DFT results

Formula & System & Functional & Remark & P 2p3/2 BE (vs. Si VBM, calibrated to one measured peak) [eV] \\
\hline
nitrided SiO$_{2}$/Si(001) & added P atom (bonded to 3 O at 1.63 to 1.64 Å; 5.9 Å into the amorphous SiO2 from the interface) at a Si dangling bond (backed by three O) with P in place of the Si (charge 0; 5.9 Å into the amorphous SiO2 from the interface) in a stack & HSE06 ΔSCF & atoms' shifts narrowly missed their lab check; one small model of the interface & 132.98 \\